PBEsol predicts that a (110) film of Hf2PtCu (thickness of about 9 Å, with substitution of the outermost Cu by Mn) has a workfunction of 3.7 eV.